cubic HfRuIrAl [F-43m, No. 216]
functional: DFT (LDA)
longitudinal sound velocity v$_{l}$ (polycrystalline): 5.409 km/s
polycrystalline transverse sound velocity: 2.982 km/s
Debye temperature (elastic): 403.5 K

cubic Sr$_{2}$NF [Fd-3m, No. 227]
functional: hybrid DFT (HSE06)
longitudinal sound velocity v$_{l}$ (polycrystalline): 4.905 km/s
polycrystalline transverse sound velocity: 2.858 km/s
Debye temperature (elastic): 354.2 K

cubic ZrIrCuIn [F-43m, No. 216]
functional: PET-MAD-S 1.6 (machine-learned potential)
longitudinal sound velocity v$_{l}$ (polycrystalline): 4.209 km/s
polycrystalline transverse sound velocity: 1.944 km/s
Debye temperature (elastic): 254.2 K

cubic Ca$_{6}$AlPbO$_{2}$ [Fm-3m, No. 225]
functional: SG4
longitudinal sound velocity v$_{l}$ (polycrystalline): 5.098 km/s
polycrystalline transverse sound velocity: 2.939 km/s
Debye temperature (elastic): 345.6 K

monoclinic Cu$_{2}$ZrSeS$_{2}$ [Cm, No. 8]
functional: DFT-PBEsol
longitudinal sound velocity v$_{l}$ (polycrystalline): 4.113 km/s
polycrystalline transverse sound velocity: 2.091 km/s
Debye temperature (elastic): 262.0 K

cubic ordered Ba$_{0.25}$Sr$_{0.75}$Mg [Im-3m, No. 229]
functional: hybrid DFT (HSE06)
longitudinal sound velocity v$_{l}$ (polycrystalline): 3.713 km/s
polycrystalline transverse sound velocity: 2.258 km/s
Debye temperature (elastic): 219.8 K

orthorhombic MgIn$_{2}$ [Cmmm, No. 65]
functional: DFT-PBEsol
longitudinal sound velocity v$_{l}$ (polycrystalline): 3.148 km/s
polycrystalline transverse sound velocity: 1.347 km/s
Debye temperature (elastic): 158.3 K

tetragonal NbZn$_{3}$Pt$_{4}$ [I4/mmm, No. 139]
functional: DFT-PBEsol
longitudinal sound velocity v$_{l}$ (polycrystalline): 4.435 km/s
polycrystalline transverse sound velocity: 2.043 km/s
Debye temperature (elastic): 279.8 K

monoclinic Lu$_{2}$ScCo$_{3}$C$_{6}$ [C2, No. 5]
functional: DFT-PBEsol
longitudinal sound velocity v$_{l}$ (polycrystalline): 6.377 km/s
polycrystalline transverse sound velocity: 3.608 km/s
Debye temperature (elastic): 540.7 K

cubic Ca$_{6}$ZrS$_{8}$ [Fm-3m, No. 225]
functional: PET-OMat-S (machine-learned potential)
longitudinal sound velocity v$_{l}$ (polycrystalline): 5.965 km/s
polycrystalline transverse sound velocity: 3.526 km/s
Debye temperature (elastic): 401.0 K

LaAuSi [Pmma]
functional: DFT-PBEsol
longitudinal sound velocity v$_{l}$ (polycrystalline): 3.810 km/s
polycrystalline transverse sound velocity: 1.822 km/s
Debye temperature (elastic): 215.8 K

cubic Mo$_{6}$AlGe [Pm-3, No. 200]
functional: DFT (LDA)
longitudinal sound velocity v$_{l}$ (polycrystalline): 6.805 km/s
polycrystalline transverse sound velocity: 3.760 km/s
Debye temperature (elastic): 510.8 K

orthorhombic Ga$_{3}$AlAs$_{2}$Sb$_{2}$ [Pmm2, No. 25]
functional: hybrid DFT (HSE06)
longitudinal sound velocity v$_{l}$ (polycrystalline): 4.773 km/s
polycrystalline transverse sound velocity: 2.797 km/s
Debye temperature (elastic): 312.1 K

cubic ordered Mg$_{1.75}$Zn$_{0.25}$Si [P-43m, No. 215]
functional: DFT-PBEsol
longitudinal sound velocity v$_{l}$ (polycrystalline): 6.864 km/s
polycrystalline transverse sound velocity: 4.119 km/s
Debye temperature (elastic): 496.0 K

orthorhombic TaTi$_{2}$MoCo$_{2}$ [Fmm2, No. 42]
functional: DFT-PBEsol
longitudinal sound velocity v$_{l}$ (polycrystalline): 5.496 km/s
polycrystalline transverse sound velocity: 2.507 km/s
Debye temperature (elastic): 347.6 K

orthorhombic CaYGaSi [Amm2, No. 38]
functional: DFT-PBEsol
longitudinal sound velocity v$_{l}$ (polycrystalline): 5.551 km/s
polycrystalline transverse sound velocity: 3.341 km/s
Debye temperature (elastic): 387.1 K

cubic Ti$_{6}$Ga$_{2}$O [Fm-3m, No. 225]
functional: DFT-PBEsol
longitudinal sound velocity v$_{l}$ (polycrystalline): 6.314 km/s
polycrystalline transverse sound velocity: 3.211 km/s
Debye temperature (elastic): 440.5 K

orthorhombic La$_{4}$CuAu$_{2}$Ge [Pmm2, No. 25]
functional: DFT-PBEsol
longitudinal sound velocity v$_{l}$ (polycrystalline): 3.134 km/s
polycrystalline transverse sound velocity: 1.319 km/s
Debye temperature (elastic): 150.1 K

cubic Ru$_{3}$Rh [Pm-3m, No. 221]
functional: DFT (LDA)
longitudinal sound velocity v$_{l}$ (polycrystalline): 7.087 km/s
polycrystalline transverse sound velocity: 4.159 km/s
Debye temperature (elastic): 582.2 K

orthorhombic HfZr$_{2}$Nb$_{6}$Mo$_{3}$ [Cmmm, No. 65]
functional: DFT (r2SCAN)
longitudinal sound velocity v$_{l}$ (polycrystalline): 4.865 km/s
polycrystalline transverse sound velocity: 2.184 km/s
Debye temperature (elastic): 277.4 K

monoclinic Ti$_{4}$GaSn [C2/m, No. 12]
functional: DFT-PBEsol
longitudinal sound velocity v$_{l}$ (polycrystalline): 5.812 km/s
polycrystalline transverse sound velocity: 3.188 km/s
Debye temperature (elastic): 413.3 K

trigonal GaBNSb [P3m1, No. 156]
functional: DFT-PBEsol
longitudinal sound velocity v$_{l}$ (polycrystalline): 5.715 km/s
polycrystalline transverse sound velocity: 3.277 km/s
Debye temperature (elastic): 440.1 K
avg. Fermi velocity v$_{F}$: 4.085 10⁵ m/s

monoclinic Y$_{6}$InGa$_{2}$P$_{3}$ [C2/m, No. 12]
functional: DFT (r2SCAN)
longitudinal sound velocity v$_{l}$ (polycrystalline): 4.920 km/s
polycrystalline transverse sound velocity: 2.793 km/s
Debye temperature (elastic): 316.1 K

cubic Hf$_{8}$CN [Fm-3m, No. 225]
functional: SevenNet-l3i5 (machine-learned potential)
longitudinal sound velocity v$_{l}$ (polycrystalline): 3.511 km/s
polycrystalline transverse sound velocity: 1.639 km/s
Debye temperature (elastic): 207.3 K

Ti6FeRuRh4 [I4/mmm]
functional: DFT-PBEsol
longitudinal sound velocity v$_{l}$ (polycrystalline): 6.020 km/s
polycrystalline transverse sound velocity: 2.878 km/s
Debye temperature (elastic): 399.1 K

orthorhombic ordered In$_{0.2}$Al$_{0.8}$Sb [Imm2, No. 44]
functional: DFT-PBEsol
longitudinal sound velocity v$_{l}$ (polycrystalline): 4.376 km/s
polycrystalline transverse sound velocity: 2.437 km/s
Debye temperature (elastic): 259.6 K

rhombohedral K$_{2}$LiP [R3m, No. 160]
functional: DFT-PBEsol
remark: doubtful
longitudinal sound velocity v$_{l}$ (polycrystalline): 3.088 km/s
polycrystalline transverse sound velocity: 1.888 km/s
Debye temperature (elastic): 199.4 K

cubic Ag$_{3}$TlTiS$_{4}$ [P-43m, No. 215]
functional: PET-OMat-S (machine-learned potential)
longitudinal sound velocity v$_{l}$ (polycrystalline): 3.002 km/s
polycrystalline transverse sound velocity: 1.192 km/s
Debye temperature (elastic): 134.9 K

NbIrPb [F-43m]
functional: MACE-MPA-0 (machine-learned potential)
longitudinal sound velocity v$_{l}$ (polycrystalline): 4.289 km/s
polycrystalline transverse sound velocity: 2.099 km/s
Debye temperature (elastic): 253.0 K

orthorhombic CsRb$_{4}$I$_{4}$Cl [Immm, No. 71]
functional: DFT-PBEsol
longitudinal sound velocity v$_{l}$ (polycrystalline): 2.263 km/s
polycrystalline transverse sound velocity: 1.235 km/s
Debye temperature (elastic): 113.7 K

Hf3MoN [Pm-3m]
functional: SevenNet-0 (machine-learned potential)
longitudinal sound velocity v$_{l}$ (polycrystalline): 4.395 km/s
polycrystalline transverse sound velocity: 1.857 km/s
Debye temperature (elastic): 241.5 K

monoclinic Ta$_{3}$Ag$_{2}$Au [C2/m, No. 12]
functional: DFT-PBEsol
longitudinal sound velocity v$_{l}$ (polycrystalline): 4.228 km/s
polycrystalline transverse sound velocity: 2.046 km/s
Debye temperature (elastic): 266.8 K